Computed values

crystal; space group; case; functional; remark; result
orthorhombic As1 Li1 Sr1; Pnma, #62; electrons in the conduction band; HSE06 with spin–orbit coupling; -; "S (600 K, doping 1e+18 cm⁻³) -575 uV/K; S (600 K, doping 1e+19 cm⁻³) -380 uV/K; S (600 K, doping 1e+20 cm⁻³) -208 uV/K; S (600 K, doping 1e+21 cm⁻³) -86 uV/K"
TaNiP; Pnma; electrons; HSE06 with spin–orbit coupling; -; "(PF/τ)_max (300 K) 17 ×10¹⁰ W/(m K² s); (PF/τ)_max (600 K) 49 ×10¹⁰ W/(m K² s); (PF/τ)_max (900 K) 55 ×10¹⁰ W/(m K² s)"
cubic Co4 S8 Sn1; F4̄3m, #216; absolute temperature 600 K; r²SCAN; -; "50% thermal conductivity accumulation frequency at 100 nm grain size 70 1/cm; 90% thermal conductivity accumulation frequency at 100 nm grain size 172 1/cm"
SrYCuS3; Pnma; at 300 K; r²SCAN; -; "cubic anharmonic force as a percentage of the harmonic force at classical thermal displacements 20; percentage contribution of four-phonon processes to the scattering of heat-carrying phonons 11; percentage of κ_lat carried by phonon coherences 8"
rhombohedral Cu3 Mg2 O6 Sb1; R3̄c, #167; -; r²SCAN; -; constant-volume specific heat (Cv, 298 K) 0.497 kJ/(kg K)
orthorhombic B1 Cr1 O4 Sn1; Pnma, #62; absolute temperature 300 K; r2SCAN+U; -; "a-axis κph within one 100 nm crystallite 3.8 W/m·K; phonon thermal conductivity in the b direction inside one 100 nm grain 6.0 W/m·K; intragranular κ_lat along the c axis (grain size 100 nm) 4.1 W/m·K"
tetragonal Ge3 La1 Ru1; I4mm, #107; -; r²SCAN; -; "superconducting transition temperature for μ* = 0.10 0.43 K; superconducting transition temperature for μ* = 0.16 0.00 K"
monoclinic Mn1 S4 Ti1; P2/m, #10; -; r2SCAN+rVV10; "has imaginary modes; may be too low, without LO-TO splitting"; high-frequency edge of the phonon DOS 390 1/cm